Compound  System  Functional  Remark  Result
α-cristobalite SiO₂(101) at a single-silanol coverage of 4.9 groups/nm²  etch step (*O)3Si(CH3) + H2O(g) → (*O)2Si(CH3)(OH) + *OH (H2O breaking the Si-O back bond), A_cell = 1.63 nm²  rev-vdW-DF2//r2SCAN+rVV10  not checked against measurements  adsorption energy before reaction (negative if bound) -0.66 eV
lithium solute at the Σ3[1-10](111) symmetrical tilt grain boundary in body-centered cubic molybdenum  most stable interstitial site, solute coverage of 1 atom per 0.69 nm²  r2SCAN  this method missed its lab check  segregation energy from a substitutional site in bulk Mo (negative if bound) -0.58 eV